Compound & System & Theory & Remark & Result \\
\hline
non-crystalline SiO2 with 4.1 surface OH groups per square nanometer & reaction O-H* + Si(nPr)Cl3 → O-Si(nPr)Cl2* + HCl (Si(nPr)Cl3 = trichloro(propyl)silane), in-plane cell area 1.45 nm² & HSE06-D3(BJ)//r2SCAN+rVV10 & r2SCAN+rVV10 missed its lab check on barriers; one patch of a glass that a learned potential made; the slab has a lower form & transition-state energy relative to the adsorbed state 1.38 eV; transition-state energy referenced to the reactants at infinite separation 0.39 eV \\
H-terminated Si(100)-(2×1) with one H per dimer atom & reaction Si-H* + AlMe2(OiPr) → Si-Me* + AlHMe(OiPr) (ligand's swap with surface hydrogen), A_cell = 1.18 nm² & RPBE//r2SCAN+rVV10 & not checked against measurements & barrier height ΔE‡ referenced to the adsorbed reactant state 1.26 eV; E(TS) − E(separated reactants) 1.66 eV; activation barrier for the reverse reaction, starting from the adsorbed products 1.26 eV; overall ΔE‡ including the desorption step (greatest rise from any state to any that follows it) 1.66 eV \\
Si44N62H26 supercell representing amorphous SiN:H with 20 at% H & reaction Si-H + HF → Si-F + H2 of one molecule with one Si-H bond, for a single 1.47 Å bond judged typical, the attacked silicon binding hydrogen at 1.47 Å and three nitrogen atoms at 1.72, 1.75 and 1.85 Å, the leaving hydrogen binding 1 Si & r2SCAN on r2SCAN+rVV10 geometries & barely checked against measurements; the glass is a bond-switching model; other bonds change too; probably about 0.2 eV too low, to judge by coupled cluster on molecules & barrier to reaction from the molecule's energetically most favourable state beside the bond 1.40 eV \\
amorphous Si3N4 with 4.3 NH2 and 4.3 NH per nm², carrying the product of RuO4 → RuO4* (with new covalent bonds) & reaction RuO2(μ-O)2* + H2 → RuHO(OH)(μ-O)2*, in-plane cell area 1.16 nm² & optB88-vdW//r2SCAN+rVV10 & not checked against measurements; a spin crossing wasn't calculated; its edge-sharing tetrahedra may be unusually reactive; its electronic state is in doubt; one patch of a glass that a learned potential made; the precursor's own reaction is doubtful; the slab has a lower form & transition-state energy relative to the adsorbed state 1.10 eV; transition-state energy referenced to the reactants at infinite separation 0.99 eV \\
Ge(111) with one Cl bonded to every outermost Ge atom & etch step (*Ge)2GeCl2 → the surface without it + GeCl2(g) (GeCl2 leaving; once the site has reacted with 1 HCl), 1.25 nm² slab cell & RPBE//r2SCAN+rVV10 & r2SCAN+rVV10 missed its lab check on barriers; includes the strain of a crowded layer & barrier height 0.12 eV; reverse activation barrier relative to the adsorbed products 0.51 eV; E_a,overall (largest rise from any state to a later one, incl. desorption) 0.12 eV \\
(2×1)-reconstructed Si0.5Ge0.5(100) with each dimer atom capped by one H & reaction Ge-H* + BuSH → Ge-SBu* + H2 (BuSH = butanethiol), in-plane cell area 1.22 nm² & rev-vdW-DF2//r2SCAN+rVV10 & r2SCAN+rVV10 missed its lab check on barriers; one random arrangement of the alloy & transition-state energy relative to the adsorbed state 1.43 eV; transition-state energy referenced to the reactants at infinite separation 1.05 eV \\